Crystal & System & Functional & Remark & Shortest bond length Al-N [Å] & Longest bond length Al-N [Å] \\
\hline
F-covered AlN(0001) (3 F per 4 topmost Al) & surface Al atom (bonded to 3 N; 2.0 Å below the adsorbate-free surface's top heavy atom) beside reacted ZnEt2 (split into C2H5Zn (on F) and C2H5 (on Al)), coverage = 1.00/nm2 & r2SCAN+rVV10 & the slab has an unscreened polarization field; other products may be lower & 1.82 & 1.83 \\